First-principles data

precursor complex in the gas-phase ligand metathesis of NbHCl4 with AlH3 giving NbH2Cl3 and AlH2Cl, spin singlet | ωB97X-D3(BJ) | r_Nb–Cl (bond cleaved in the reaction) 2.29 Å | bond order (Mayer) of the Nb–Cl bond broken on going from reactants to products 1.18 | r_Al–H (bond cleaved in the reaction) 1.72 Å | bond order (Mayer) of the Al–H bond broken on going from reactants to products 0.41 | Nb–H distance (bond formed in the reaction) 1.88 Å | Mayer bond index of the Nb-H bond that the reaction creates 0.50